Simulation summary

EuSO4 (space group P21/m) | DFT (r2SCAN) | density ρ: 5.30 g/cm3 | E_compound − E_competing phases: 35 meV per atom | cohesion energy: 5.07 eV per atom [observed: EuSO4 (BaSO4 type, Pnma): density = 5.409 g/cm³ (X-ray diffraction)]
CrO6SbY (space group P312, no. 149) | r2SCAN+U | maximum atomic magnetic moment μ_max: 1.73 μ_B | volume magnetization μ_0M: 0.00 T | energy by which FM order is favored over the best competing order: -1 meV per magnetic atom